Calculated properties

| compound | symmetry | case | theory | chemical isomer shift of Ir relative to iridium metal [mm/s] |
|---|---|---|---|---|
| LaMg₈Ir₄ | I4/mmm, no. 139 | 193Ir Mössbauer spectroscopy | r²SCAN | 0.39 |